We ran r²SCAN on ZrTiAg (I4mm) (+2% uniaxial strain along [100], other dimensions held) and found that its lowest optical-branch frequency at the BZ center (negative for an imaginary mode) is 118.3 cm-1.
When SnSiO4 (C2221) is calculated with HSE06+BSE, the binding energy of the first direct exciton is 1.285 eV, the lowest optically allowed excitonic transition energy is 3.937 eV and the RI at 589 nm (incl. excitons) is 1.718.